Task: estimate the HSE06 hybrid DFT result for HfO2:La,Y (P21/c monoclinic), La on 6.25% and Y on 6.25% of cation sites, compensating vacancies on 3.12% of O sites (zero pressure, one Hf28La2Y2O62 SQS) (remark: not checked against measurements).
Answer: minimum pseudocubic lattice parameter 5.173 Å, intermediate pseudocubic lattice parameter 5.220 Å and longest pseudocubic axis 5.331 Å

Task: estimate the r2SCAN+rVV10 result for antipolar orthorhombic (Pbca) ZrO2 with Yb on 12.5% of the cation sites and compensating vacancies on 3.12% of the O sites (stress-free, one quasi-random Zr28Yb4O62 cell) (remark: not checked against measurements).
Answer: minimum pseudocubic lattice parameter 5.083 Å, intermediate pseudocubic lattice parameter 5.127 Å and longest pseudocubic axis 5.253 Å

Task: estimate the r2SCAN meta-GGA result for t-Hf0.5Zr0.5O2 (space group P42/nmc) co-doped with 3.12% Y and 3.12% Ga on cation sites plus 1.56% compensating V_O per O site (zero pressure, one Hf15Zr15YGaO63 SQS) (remark: not checked against measurements).
Answer: minimum pseudocubic lattice parameter 5.086 Å, intermediate pseudocubic lattice parameter 5.093 Å and longest pseudocubic axis 5.207 Å

Q: What does DFT (PBEsol) give for Sr-substituted m-phase HfO2 (P21/c) with a Sr cation fraction of 3.12% and a compensating O-vacancy fraction of 1.56% (-1% biaxial strain relative to the polar phase's (111) plane, lowest-energy orientation for this phase, one Hf31SrO63 SQS cell) (remark: not checked against measurements; the monoclinic phase is strongly distorted)?
A: The minimum pseudocubic lattice parameter is 5.049 Å, the intermediate pseudocubic lattice parameter is 5.152 Å and the longest pseudocubic axis is 5.372 Å.

Task: estimate the r2SCAN meta-GGA result for monoclinic (P21/c) Hf0.5Zr0.5O2 with Y on 12.5% of the cation sites and compensating vacancies on 3.12% of the O sites (clamped to the polar phase's (001) plane at 0% biaxial strain, in its own lowest orientation, one quasi-random Hf14Zr14Y4O62 cell) (remark: not checked against measurements).
Answer: minimum pseudocubic lattice parameter 5.090 Å, intermediate pseudocubic lattice parameter 5.273 Å and longest pseudocubic axis 5.334 Å

Task: estimate the DFT (PBEsol) result for tetragonal (P42/nmc) ZrO2 with Ba on 3.12% of the cation sites and compensating vacancies on 1.56% of the O sites (stress-free, one quasi-random Zr31BaO63 cell) (remark: not checked against measurements).
Answer: minimum pseudocubic lattice parameter 5.095 Å, intermediate pseudocubic lattice parameter 5.095 Å and longest pseudocubic axis 5.195 Å

Task: estimate the r2SCAN meta-GGA result for Gd-substituted m-phase HfO2 (P21/c) with a Gd cation fraction of 6.25% and a compensating O-vacancy fraction of 1.56% (+3% biaxial strain relative to the polar phase's (001) plane, lowest-energy orientation for this phase, one Hf30Gd2O63 SQS cell) (remark: not checked against measurements).
Answer: minimum pseudocubic lattice parameter 5.125 Å, intermediate pseudocubic lattice parameter 5.201 Å and longest pseudocubic axis 5.425 Å

Q: What does DFT (PBEsol) give for strontium-doped tetragonal Hf0.5Zr0.5O2 (space group P42/nmc) with Sr on 3.12% of its cation sites and compensating vacancies on 1.56% of its O sites (-2% biaxial strain relative to the polar phase's (111) plane, lowest-energy orientation for this phase, one Zr16Hf15SrO63 SQS cell) (remark: not checked against measurements; the tetragonal cell is distorted, and is tetragonal only on average)?
A: The minimum pseudocubic lattice parameter is 5.089 Å, the intermediate pseudocubic lattice parameter is 5.101 Å and the longest pseudocubic axis is 5.123 Å.

Task: estimate the r2SCAN+rVV10 result for monoclinic P21/c Hf0.25Zr0.75O2 doped with 3.12% Ge on the cation sites (zero pressure, one Zr24Hf7GeO64 SQS) (remark: not checked against measurements).
Answer: minimum pseudocubic lattice parameter 5.116 Å, intermediate pseudocubic lattice parameter 5.190 Å and longest pseudocubic axis 5.308 Å

Task: estimate the r2SCAN+rVV10 result for non-polar orthorhombic (Pbcn) Hf0.5Zr0.5O2 with Si on 12.5% of the cation sites (stress-free, one quasi-random Hf14Zr14Si4O64 cell) (remark: not checked against measurements).
Answer: minimum pseudocubic lattice parameter 4.913 Å, intermediate pseudocubic lattice parameter 5.068 Å and longest pseudocubic axis 5.325 Å

Task: estimate the DFT (PBEsol) result for beryllium-doped tetragonal ZrO2 (space group P42/nmc) with Be on 3.12% of its cation sites and compensating vacancies on 1.56% of its O sites (0% biaxial strain relative to the polar phase's (001) plane, lowest-energy orientation for this phase, one Zr31BeO63 SQS cell) (remark: not checked against measurements; the tetragonal cell is distorted, and is tetragonal only on average).
Answer: minimum pseudocubic lattice parameter 5.060 Å, intermediate pseudocubic lattice parameter 5.069 Å and longest pseudocubic axis 5.253 Å

Q: What does DFT-LDA give for HfO2, tetragonal, S.G. P42/nmc, 6.25% of cation sites occupied by Ce (+2% biaxial strain relative to the polar phase's (111) plane, lowest-energy orientation for this phase, one Hf30Ce2O64 SQS cell) (remark: not checked against measurements; the tetragonal cell is distorted, and is tetragonal only on average)?
A: The minimum pseudocubic lattice parameter is 5.035 Å, the intermediate pseudocubic lattice parameter is 5.084 Å and the longest pseudocubic axis is 5.163 Å.

Q: What does DFT (PBEsol) give for monoclinic P21/c Hf0.5Zr0.5O2 doped with 6.25% Ce on the cation sites (-2% biaxial strain relative to the polar phase's (001) plane, lowest-energy orientation for this phase, one Hf15Zr15Ce2O64 SQS cell) (remark: not checked against measurements)?
A: The minimum pseudocubic lattice parameter is 4.960 Å, the intermediate pseudocubic lattice parameter is 5.155 Å and the longest pseudocubic axis is 5.388 Å.

Q: What does r2SCAN+rVV10 give for monoclinic P21/c ZrO2 doped with 6.25% Si on the cation sites (+1% biaxial strain relative to the polar phase's (111) plane, lowest-energy orientation for this phase, one Zr30Si2O64 SQS cell) (remark: not checked against measurements; the monoclinic phase is strongly distorted)?
A: The minimum pseudocubic lattice parameter is 5.068 Å, the intermediate pseudocubic lattice parameter is 5.232 Å and the longest pseudocubic axis is 5.442 Å.

Task: estimate the r2SCAN meta-GGA result for polar orthorhombic (Pca21) HfO2 with Mg on 3.12% of the cation sites and compensating vacancies on 1.56% of the O sites (clamped to the polar phase's (111) plane at -3% biaxial strain, in its own lowest orientation, one quasi-random Hf31MgO63 cell) (remark: not checked against measurements).
Answer: minimum pseudocubic lattice parameter 4.984 Å, intermediate pseudocubic lattice parameter 5.024 Å and longest pseudocubic axis 5.171 Å

Task: estimate the r2SCAN+rVV10 result for tetragonal (P42/nmc) Hf0.5Zr0.5O2 with Zn on 3.12% of the cation sites and compensating vacancies on 1.56% of the O sites (clamped to the polar phase's (001) plane at +2% biaxial strain, in its own lowest orientation, one quasi-random Zr16Hf15ZnO63 cell) (remark: not checked against measurements; the tetragonal cell is distorted, and is tetragonal only on average).
Answer: minimum pseudocubic lattice parameter 5.029 Å, intermediate pseudocubic lattice parameter 5.139 Å and longest pseudocubic axis 5.348 Å

Task: estimate the DFT (PBEsol) result for strontium-doped tetragonal Hf0.25Zr0.75O2 (space group P42/nmc) with Sr on 3.12% of its cation sites and compensating vacancies on 1.56% of its O sites (zero pressure, one Zr24Hf7SrO63 SQS) (remark: not checked against measurements; the tetragonal cell is distorted, and is tetragonal only on average).
Answer: minimum pseudocubic lattice parameter 5.092 Å, intermediate pseudocubic lattice parameter 5.093 Å and longest pseudocubic axis 5.156 Å

Task: estimate the DFT (PBEsol) result for aluminum-doped tetragonal HfO2 (space group P42/nmc) with Al on 12.5% of its cation sites and compensating vacancies on 3.12% of its O sites (-2% biaxial strain relative to the polar phase's (001) plane, lowest-energy orientation for this phase, one Hf28Al4O62 SQS cell) (remark: not checked against measurements; the tetragonal cell is distorted, and is tetragonal only on average).
Answer: minimum pseudocubic lattice parameter 4.877 Å, intermediate pseudocubic lattice parameter 5.139 Å and longest pseudocubic axis 5.208 Å

Task: estimate the DFT (PBEsol) result for t-HfO2 (P42/nmc) (on a (111) polar-phase template at -3% epitaxial strain, each phase in its own minimum-energy orientation) (remark: not checked against measurements; the tetragonal cell is distorted, and is tetragonal only on average).
Answer: minimum pseudocubic lattice parameter 5.120 Å, intermediate pseudocubic lattice parameter 5.137 Å and longest pseudocubic axis 5.384 Å

Task: estimate the DFT-LDA result for orthorhombic antipolar ZrO2 (space group No. 61, Pbca) containing strontium on 3.12% of its cation sites and charge-balancing oxygen vacancies on 1.56% of its O sites (-1% biaxial strain relative to the polar phase's (001) plane, lowest-energy orientation for this phase, one Zr31SrO63 SQS cell) (remark: not checked against measurements).
Answer: minimum pseudocubic lattice parameter 4.971 Å, intermediate pseudocubic lattice parameter 5.084 Å and longest pseudocubic axis 5.170 Å

Task: estimate the r2SCAN meta-GGA result for antipolar orthorhombic (Pbca) ZrO2 with Ge on 12.5% of the cation sites, with the dopants clustered on neighbouring sites (variable-cell relaxation to zero stress, Zr28Ge4O64 supercell) (remark: not checked against measurements).
Answer: minimum pseudocubic lattice parameter 5.001 Å, intermediate pseudocubic lattice parameter 5.063 Å and longest pseudocubic axis 5.265 Å

Q: What does r2SCAN meta-GGA give for antipolar orthorhombic (Pbca) ZrO2 with Ti on 6.25% of the cation sites (clamped to the polar phase's (001) plane at +1% biaxial strain, in its own lowest orientation, one quasi-random Zr30Ti2O64 cell) (remark: not checked against measurements)?
A: The minimum pseudocubic lattice parameter is 4.979 Å, the intermediate pseudocubic lattice parameter is 5.103 Å and the longest pseudocubic axis is 5.341 Å.

Q: What does r2SCAN+rVV10 give for aluminum-doped tetragonal ZrO2 (space group P42/nmc) with Al on 18.8% of its cation sites and compensating vacancies on 4.69% of its O sites (zero pressure, one Zr26Al6O61 SQS) (remark: not checked against measurements; the tetragonal cell is distorted, and is tetragonal only on average)?
A: The minimum pseudocubic lattice parameter is 5.012 Å, the intermediate pseudocubic lattice parameter is 5.063 Å and the longest pseudocubic axis is 5.167 Å.

Q: What does r2SCAN meta-GGA give for orthorhombic antipolar ZrO2 (space group No. 61, Pbca) containing calcium on 3.12% of its cation sites and charge-balancing oxygen vacancies on 1.56% of its O sites (+3% biaxial strain relative to the polar phase's (111) plane, lowest-energy orientation for this phase, one Zr31CaO63 SQS cell) (remark: not checked against measurements)?
A: The minimum pseudocubic lattice parameter is 5.135 Å, the intermediate pseudocubic lattice parameter is 5.170 Å and the longest pseudocubic axis is 5.346 Å.